Computed values

Within HSE06 hybrid DFT, Al4BiSb3 [I-42m] is found to have a theoretical minimum direct band gap of 1.65 eV and a theoretical energy gap including spin-orbit interaction of 1.19 eV.
Within r²SCAN+rVV10, PbSbTeSeI [R-3m] is found to have a bulk elastic modulus of 26 GPa.
Within r2SCAN meta-GGA, interstitial H in AuPd<sub>2</sub>Th<sub>5</sub> [I4/mcm] is found to have a binding energy of a single interstitial H atom of 0.78 eV, a volume change on inserting one H atom of 3.3 Å3 and a total magnetic moment of the cell with one extra H atom relative to the pristine cell of 0.00 μB.
IrRu<sub>2</sub>W [Cmcm] was studied in r2SCAN meta-GGA, where its mean atomic volume equals 14.2 Å³ per atom.
K<sub>2</sub>Br [P6<sub>3</sub>/mmc] was studied in r²SCAN+rVV10, where its magnetization M equals 0.00 μ_B/atom.
Within r2SCAN meta-GGA, PdMg<sub>2</sub>F<sub>6</sub>(100) [P4<sub>2</sub>/mnm] is found to have a CO bond distance in the adsorbed state of 1.156 Å.
Within r²SCAN+rVV10, In<sub>2</sub>Cs<sub>2</sub>SiP<sub>4</sub> [Ibam] is found to have a theoretical VBM–CBM gap of 1.83 eV.
Sn<sub>7</sub>Co<sub>16</sub>Fe<sub>8</sub>B [Fm-3m] was studied in DFT (PBEsol), where its largest local moment equals 2.78 μB, its magnetization equals 1.21 T, its unsigned degree of spin polarisation at E<sub>F</sub> equals 50 % and its energy change from FM to the most stable non-FM ordering equals 46 meV per magnetic atom.
Within r²SCAN+rVV10, MgCu<sub>2</sub>GeSe<sub>4</sub> [I-4] is found to have a magnetization M of 0.00 μ_B/atom.
K2Ca2(SO4)3 [P212121] was studied in r2SCAN meta-GGA, where its theoretical VBM–CBM gap equals 6.48 eV.
Within r2SCAN meta-GGA, ScTiNb2C3N [P4/nmm] is found to have a G of 202 GPa and a tensile modulus of 485 GPa.
Na6Sr4TaSbO12 [F222] was studied in r2SCAN meta-GGA, where its ε<sub>∞</sub> (r2SCAN) equals 3.35.
Within r2SCAN meta-GGA, Al<sub>3</sub>AgBa [I4mm] is found to have a mean atomic volume of 23.5 Å³ per atom.
SnNi<sub>2</sub>Sb(11-22) [P-6m2] was studied in r2SCAN meta-GGA, where its r2SCAN E<sub>ads</sub>(H<sub>2</sub>, molecular) equals -0.26 eV.
Na2CdSiSe4 [P-421m] was studied in r2SCAN meta-GGA, where its theoretical VBM–CBM gap equals 2.12 eV.
AlGaTbNdO<sub>6</sub> [P-1] was studied in HSE06 hybrid DFT, where its E<sub>f</sub> equals -3.10 eV per atom.